Q: What does HSE06 on r²SCAN geometries give for a Ga atom (bonded to 5 O at 1.88 to 2.03 Å) in amorphous In-Ga oxide (In:Ga = 1:1) (defect-free, quenched sample 1) (remark: such values missed their lab check; a learned potential made the glass)?
A: The ⁷¹Ga NMR quadrupolar coupling parameter C_Q is -9.9 MHz.

Q: What does r2SCAN give for an In atom (with a share of the trapped electrons; neighbours O at 2.12, 2.16, 2.29 and 2.36 Å; nearest metal Zn at 2.80 Å; 4.91 Å from the defect) at an O vacancy holding one H (charge -1; as H on metal; the missing O was bonded to 4 Zn; nearest metals Zn at 1.9 Å, Zn at 2.1 Å, Zn at 2.1 Å, Zn at 2.8 Å and Zn at 3.0 Å) in a-In–Ga–Zn–O with cation ratio In:Ga:Zn = 1:1:4 (remark: a learned potential made the glass; it may ionize in a larger cell; metals trap two of the electrons, and in HSE06 such forms are almost never as stable as charge +1)?
A: The sphere-projected s population difference for the same atom (defective minus defect-free) is 0.13.

Q: What does ωB97M-V//ωB97X-D3(BJ) give for the gas-phase dissociation SnMe3(NEt2)⁻ → SnMe3⁻ + NEt2 (remark: not checked against measurements; the ion is at best metastable)?
A: The dissociation energy at 0 K is 0.62 eV.

Q: What does CCSD(T)//ωB97X-D3(BJ) give for the electron-induced heterolytic cleavage GaBr2 → GaBr⁺ + Br⁻ in the gas phase (remark: not checked against measurements)?
A: The 0 K thermochemical threshold energy is 7.84 eV.

Q: What does r2SCAN give for O_i in a-In-Ga-Zn-O (In:Ga:Zn = 5:1:6) (at a site where it rests at charge 0 as a peroxide ion, with O bonded to In at 2.20 Å, In at 2.28 Å, In at 2.55 Å, and O bonded to In at 2.23 Å, In at 2.28 Å, Zn at 2.40 Å) (remark: a learned potential made the glass; not checked against measurements, and a related check on crystals missed; a single hole may be bound too weakly; one site in one model; includes a lasting rearrangement of the glass)?
A: The transition level ε(-2/-1) measured down from the CBM is 0.97 eV and the transition level ε(-2/-1) measured from the VBM is 0.14 eV.

Task: estimate the ωB97X-D3(BJ) result for gaseous SiF(NH3)⁺ (singlet, cation of: amminefluorosilicon).
Answer: Si–F interatomic distance 1.581 Å, Si–N interatomic distance 2.008 Å and θ(F–Si–N) 90 deg

Q: What does rev-vdW-DF2 give for the reaction Nb(CH3)Cl* → Nb(CH3)* + Cl* on Si-terminated NbSi2(10-12) (remark: this method puts whole depositions too far uphill)?
A: The reaction energy for separately adsorbed reactants and products is 0.30 eV.

Q: What does HSE06 give for a defect pair of N replacing O and Cu at an interstitial site (N_O–Cu_i) in α-quartz silicon(IV) oxide (lowest formation energy configuration for each q) (remark: the supercell may bias an open shell's anisotropy; not checked against measurements)?
A: The ΔE_form at ε_vol = -1.5% (hydrostatic), q = +1, E_F at VBM is 37 meV, the ΔE_form at ε_vol = +1.5% (hydrostatic), q = +1, E_F at VBM is -30 meV, the change in defect formation energy at -2% biaxial strain in the (001) plane for charge state +1, with the Fermi level at the VBM is 128 meV, the change in defect formation energy at +2% biaxial strain in the (001) plane for charge state +1, with the Fermi level at the VBM is -101 meV, the formation energy at -1% strain under [100] uniaxial stress relative to the unstrained crystal, charge state +1, energetically most favourable orientation, Fermi level at the valence band maximum is 23 meV and the formation energy at +1% strain under [100] uniaxial stress relative to the unstrained crystal, charge state +1, energetically most favourable orientation, Fermi level at the valence band maximum is -24 meV.

Task: estimate the rev-vdW-DF2 result for R_h^h-stacked bilayer WSe2 (AbA AbA) (with +1% biaxial strain applied, stacking notation starts at the bottom, capitals mark anions) (remark: not checked against measurements; sensitive to the choice of valence shells).
Answer: total energy minus that of the AbA BcB stacking sequence 76.03 meV per unit cell and interlayer distance between facing atomic planes 3.795 Å

Q: What does TASK give for O vacancy near the amorphous Al2O3/amorphous InGaZnO4 interface (depth in a-Al2O3 = 2.0 Å, relative to interface 2) (remark: one site in one model; one charge is only metastable; a lower structure may be missing; the same calculation in HSE06 missed its lab check)?
A: The trap energy E_T − E_V for the +2/+1 transition, with respect to the a-InGaZnO4 valence band is 4.20 eV and the trap energy E_T − E_V for the +2/0 transition, with respect to the a-InGaZnO4 valence band is 3.24 eV.

Q: What does rev-vdW-DF2 on r²SCAN+rVV10 geometries give for the reaction S-S + HF → S-F + H-S of one molecule with one S-S bond in a-GeS2 (3 typical bonds, averaged) (remark: the same calculation in r2SCAN+rVV10 missed its lab check on reaction energies; a learned potential made the glass; many such bonds gave no path)?
A: The energy of reaction from the separated gas molecule and glass, negative when energetically favored is 1.08 eV.

Task: estimate the transition-state theory on r²SCAN+rVV10 (no better than guessing on published processes) result for the initial uptake of (1,3-cyclohexadiene)(p-cymene)ruthenium after the inhibitor acetylacetone (enol) (100 Pa; a layer with a one-molecule gap in each cell wherever it stays) on clean Ru(0001) vs. SiOCH modelled as methylated a-SiO2 with 2.8 Si-CH3/nm² and 1.4 OH/nm² (precursor supplied at 10 Pa) (remark: this method missed its lab check on sticking probabilities; first steps on ideal surfaces, not a film's selectivity; one patch of a glass that a learned potential made; the limits are for a further step that takes 1 s or no time; the slab may have a lower form; this approach missed its lab check on selectivity; uptake on Ru(0001) is rough; uptake on SiOCH may be too low).
Answer: lower bound on log10 of the ratio of uptake rates, Ru(0001) to SiOCH, at 150 °C 6.7, lower bound on log10 of the ratio of uptake rates, Ru(0001) to SiOCH, at 250 °C 5.4, lower bound on log10 of the ratio of uptake rates, Ru(0001) to SiOCH, at 350 °C 4.7, maximum log10 ratio of uptake rates, Ru(0001) over SiOCH, at 150 °C (upper bound) 12.0, maximum log10 ratio of uptake rates, Ru(0001) over SiOCH, at 250 °C (upper bound) 12.2 and maximum log10 ratio of uptake rates, Ru(0001) over SiOCH, at 350 °C (upper bound) 12.5